Cs4Au2PBi in Amm2
functional: r²SCAN+rVV10
me*: 0.45 mₑ

potassium rubidium lithium telluride KRb3Li4Te4 in I4mm, -0.5% biaxial strain in the (001) plane
functional: GLLB-SC
me*: 0.29 mₑ

RbCaH3 in Pm-3m, +2.4% biaxial strain in the (001) plane
functional: PBEsol+D3(BJ)
remark: doubtful
me*: 0.46 mₑ

ordered ZnS0.5Se0.5 in R3m, at 4.5 GPa
functional: GLLB-SC
me*: 0.17 mₑ

ScSiNO2 in Imma
functional: r2SCAN
me*: 0.87 mₑ

C18H14N2O2Te2 in P21/c
functional: rVV10
me*: 4.81 mₑ

8H-SiC in P63mc
functional: GFN1-xTB (tight binding)
me*: 0.54 mₑ
expt.: SiC (alpha, wurtzite, P63mc): electron mass 0.6 m_e (300 K)

M-type LuTaO4 in C2/c, +0.5% biaxial strain in the (001) plane
functional: HSE06
me*: 1.43 mₑ

B2PAs in I-42d, +1.6% uniaxial strain along [001], other dimensions held
functional: r²SCAN+rVV10
me*: 0.29 mₑ

MgB2GeN4 in I-42m
functional: r2SCAN
remark: doubtful
me*: 0.59 mₑ

thortveitite-type In2Si2O7, +0.8% uniaxial strain along [001]
functional: PBEsol
me*: 0.35 mₑ

Hf2Ni2AlAs in I-42d, +2% uniaxial strain along [001], other dimensions held
functional: r2SCAN
remark: doubtful
me*: 0.54 mₑ

CsZnP in P-6m2, -1.6% uniaxial strain along [1-100]
functional: PBEsol
remark: doubtful
me*: 0.19 mₑ

barium lead tin oxide BaPbSn2O6 in P4/mmm
functional: LDA
me*: 0.19 mₑ

calcium aluminum telluride CaAl2Te4 in I422, +1% biaxial strain in the (110) plane
functional: PBEsol
me*: 0.27 mₑ

lead nickel oxide Pb3NiO4 in R-3c
functional: PBEsol
remark: doubtful
me*: 1.22 mₑ